formula, space group, system, functional, remark, antiferromagnetic ordering temperature T_N by HSE06 total-energy mapping [K], lab value
spiroffite-type Co₂Te₃O₈, -, transition: Néel, "HSE06 fit to orders, Monte Carlo", -, 30, -
NiTeO3, Pnma, transition: Néel, "HSE06 fit to orders, Monte Carlo", -, 64, -
Bi2Fe2Al2O9, Pbam, -, "HSE06 fit to orders, Monte Carlo", "classical, and 26 K with the quantum factor", 19, -
K2NiF4-type Sr₂VO₄, -, transition: Néel, "HSE06 fit to orders, Monte Carlo", -, 73, "Néel temperature = 8 K (K2NiF4 type, powder, muon spin rotation)"
NaFe₃O₅, "Pnnm, no. 58", -, "HSE06 fit to orders, Monte Carlo", "classical, and 487 K with the quantum factor", 348, -